Calculated properties

With r2SCAN molecular dynamics, we obtain for the recoil ejection of HfCl from the surface of aminated monoclinic HfO2(001), with 3.8 bridging NH2 and 3.8 bridging OH per nm², then modified (added HCl: 1.9 per nm²) (kick along the outward normal to the group HfCl as a whole with ligands that it shared with its neighbours, which has 6 Hf-O and 1 Cl-Hf bonds to the surface and whose Hf lies 3.18 Å below the highest atom, 1.06 nm² cell at 0 K, one trajectory after a recoil of 25.11 eV, the departing fragment being the kicked atoms with any ligands that hung on them, less any that have broken away) (remark: may be off, as the trajectory didn't conserve energy well) an upward displacement of the departing fragment at t = 104.8 fs of 3.51 angstrom, an upward displacement of the departing fragment at t = 133.3 fs of 4.00 angstrom, an upward displacement of the departing fragment at t = 167.43 fs of 4.50 angstrom, an upward displacement of the departing fragment at t = 204.72 fs of 5.00 angstrom, an upward displacement of the departing fragment at t = 255.43 fs of 5.50 angstrom and an upward displacement of the departing fragment at t = 309.36 fs of 6.00 angstrom.
With r2SCAN molecular dynamics, we obtain for the recoil ejection of Br from the surface of initially bare Si(100), with buckled dimers (p(2×2)), then modified (added HBr: 6.8 per nm²) (kick along the outward normal to the Br atom, which has 1 Br-Si bond to the surface and is outermost, 1.18 nm² cell at 0 K, one trajectory after a recoil of 4.076 eV, the departing fragment being the kicked atoms with any ligands that hung on them, less any that have broken away) (remark: may be off, as the trajectory didn't conserve energy well) an upward displacement of the departing fragment at t = 583.79 fs of 3.51 angstrom and an upward displacement of the departing fragment at t = 823.59 fs of 4.00 angstrom.